Calculated properties

Task: estimate the rSCAN result for a 2D sheet of MoSeTe (remark: doubtful).
Answer: ionization potential 5.11 eV

Q: What does PBE give for a 2D sheet of CdI2?
A: The ionization potential is 6.22 eV.

Task: estimate the RPBE result for a 2D sheet of Zr3SSe5 (on the lattice of Pt3SSe5).
Answer: ionization potential 5.45 eV

Q: What does WC give for a sheet of GaTe?
A: The ionization potential is 5.34 eV.

Q: What does r²SCAN give for a sheet of WSTe (remark: doubtful)?
A: The ionization potential is 4.41 eV.

Q: What does PBE give for a 2D sheet of InGaSe2 (+1.6% uniaxial strain in its plane, at right angles to a shortest lattice vector) (remark: doubtful)?
A: The ionization potential is 5.82 eV.

Task: estimate the HSE06 result for a 2D sheet of W2MoS4Se2 (remark: doubtful).
Answer: ionization potential 6.23 eV

Q: What does PBE+D3 give for a 2D sheet of BiSbTe3?
A: The ionization potential is 5.12 eV.